DFT results

Compound, Space group, Functional, Formation energy [eV per atom], measured
DyAgS2, R-3m, vdW-DF3-opt2, -1.37, -
Cu3TiCl6, #157, r2SCAN+U+rVV10, -1.05, -
ThNTe, I4/mmm, r2SCAN+rVV10, -1.71, -
2H-WSe2, -, r2SCAN+rVV10, -0.61, "formation enthalpy = -190.2 kJ/mol (298.15 K, third-law evaluation of vapour pressures at 1173-1423 K, uncertainty 10 kJ/mol, Knudsen effusion)"
CuPdAsS2, #36, PBE, -0.31, -
CaY2Te2S2, #166, PBE, -1.72, -
HgMo6S8, R-3, r2SCAN, -0.74, -
Li2MnF4, #7, PBE, -2.63, -